Computed values

Calculations on BiPbCs2 (Pbcm) with r²SCAN+rVV10 yield a field gradient Vzz (Pb) of -23.0 ×10²¹ V/m², a field gradient's asymmetry (Pb) of 0.90, a field gradient Vzz (Bi) of -67.7 ×10²¹ V/m², a field gradient's asymmetry (Bi) of 0.41, a quadrupole coupling size (Bi) of 691 MHz and a highest NQR line (Bi) of 114 MHz.

Calculations on Li2YPuF8 (I-4) with r²SCAN yield a nearest neighbours (Li–F) of 1.89 Å, a nearest neighbours (Y–F) of 2.25 Å and a nearest neighbours (Pu–F) of 2.36 Å.

Calculations on C16H40CuN14 (I4/m) with r²SCAN+rVV10 yield a mean Bader charge (Cu) of 1.05 e, a mean Bader charge (C) of 0.10 e, a mean Bader charge (N) of -0.34 e and a mean Bader charge (H) of 0.05 e.

With r²SCAN, we obtain for NiY3B7 (Cmcm) a resistivity times mean free path along worst axis of 43.6 ×10⁻¹⁶ Ω m².

Calculations on PaLiSe2 (R-3m) with r²SCAN yield a largest spin moment within a sphere of 1.24 μB.

Calculations on NdCu4Au (F-43m) with r²SCAN yield an interband ε2 (0.5 eV) of 162, an interband ε2 (0.75 eV) of 56, an interband ε2 (1 eV) of 28, an interband ε2 (1.25 eV) of 10, an interband ε2 (1.5 eV) of 5.7 and an interband ε2 (2 eV) of 17.

With r²SCAN+rVV10, we obtain for CuK2Cl3F (Amm2) a formation energy of -1.87 eV/atom.

Calculations on AgPtPd2Ba6 (R3) with r²SCAN yield a calculated band gap with spin-orbit coupling of 0.00 eV.